Simulation summary

[r2SCAN] ferroelectric LiTaO3 in R3c: density = 7.45 g/cm³, energy above competing phases = -38 meV/atom, cohesive energy = 6.56 eV/atom [expt.: density = 7.45 g/cm³ (3m, single crystal)]
[r²SCAN+rVV10] orthorhombic Bi3YK6 in Imm2, no. 44: density = 3.91 g/cm³, cohesive energy = 2.20 eV/atom